First-principles data

interstitial H in amorphous In-Ga-Zn-O with an In:Ga:Zn atomic ratio of 3:1:1 / DFT-HSE06 (remark: a learned potential made the glass; the activation energy is too high, to judge by measurements) / spread (σ) between samples of the long-range migration energy barrier from the most stable site, charge +1 0.15 eV
O-vacancy defect in a-In-Ga-Zn-O of metal composition In:Ga:Zn = 1:1:2 (atomic) / DFT-r2SCAN (remark: a learned potential made the glass; not checked against measurements) / spread (σ) between samples of the long-range migration energy barrier from the most stable site, charge +2 0.15 eV
an O vacancy in amorphous In-Zn oxide (In:Zn = 1:2) / DFT-HSE06 (remark: a learned potential made the glass; not checked against measurements) / spread (σ) between samples of the long-range migration energy barrier from the most stable site, charge +2 0.12 eV
an O vacancy in amorphous Ga-Zn oxide (Ga:Zn = 1:2) / DD-PBE0 (remark: a learned potential made the glass; not checked against measurements) / spread (σ) between samples of the long-range migration energy barrier from the most stable site, charge +2 0.27 eV
H interstitial in amorphous In2O3 / DFT-r2SCAN (remark: a learned potential made the glass; the activation energy is too high, to judge by measurements) / spread (σ) between samples of the long-range migration energy barrier from the most stable site, charge +1 0.10 eV
H interstitial in amorphous InGaZnO4 (cooling rate 270 K/ps) / DFT-HSE06 (remark: a learned potential made the glass; the activation energy is too high, to judge by measurements) / spread (σ) between samples of the long-range migration energy barrier from the most stable site, charge +1 0.15 eV
a-In-Zn-O (In:Zn = 1:5) containing an H_i defect / DFT-r2SCAN (remark: a learned potential made the glass; the activation energy is too high, to judge by measurements) / spread (σ) between samples of the long-range migration energy barrier from the most stable site, charge +1 0.10 eV
an O vacancy in amorphous In-Ga-Zn oxide (In:Ga:Zn = 2:3:1) / DD-PBE0 (remark: a learned potential made the glass; not checked against measurements) / spread (σ) between samples of the long-range migration energy barrier from the most stable site, charge +2 0.28 eV
an O vacancy in amorphous In-Ga-Zn oxide (In:Ga:Zn = 10:1:1) / DD-PBE0 (remark: a learned potential made the glass; not checked against measurements) / spread (σ) between samples of the long-range migration energy barrier from the most stable site, charge +2 0.09 eV
a-In-Ga-O (In:Ga = 1:5) containing an H_i defect / HSE06 (relaxed in HSE06) (remark: a learned potential made the glass; the activation energy is too high, to judge by measurements) / spread (σ) between samples of the long-range migration energy barrier from the most stable site, charge +1 0.15 eV
interstitial H in amorphous In-Ga-Zn-O with an In:Ga:Zn atomic ratio of 4:2:3 / DD-PBE0 (remark: a learned potential made the glass; the activation energy is too high, to judge by measurements) / spread (σ) between samples of the long-range migration energy barrier from the most stable site, charge +1 0.20 eV
an O vacancy in amorphous In-Ga-Zn oxide (In:Ga:Zn = 3:1:2) / DFT-HSE06 (remark: a learned potential made the glass; not checked against measurements) / spread (σ) between samples of the long-range migration energy barrier from the most stable site, charge +2 0.23 eV
interstitial H in amorphous In-Ga-Zn-O with an In:Ga:Zn atomic ratio of 2:1:1 / DFT-HSE06 (remark: a learned potential made the glass; the activation energy is too high, to judge by measurements) / spread (σ) between samples of the long-range migration energy barrier from the most stable site, charge +1 0.20 eV